First-principles data

Within a search for other structures (r2SCAN, from learned potentials' guesses), Re4MoN3 [P-6m2] is found to have a ΔE from this crystal to the lowest-energy alternative found by structure search of -53 meV/atom. Within r2SCAN+rVV10, Mg2Sc2O(110) surface [Fd-3m] is found to have a surface energy γ of 1.25 J/m^2.